{"formula": "MoS2: monolayer MoS2 with 1 Ni and 3 O added, structure 7e9cc3", "xc": "r2SCAN", "energy relative to the initial configuration [eV]": -0.24}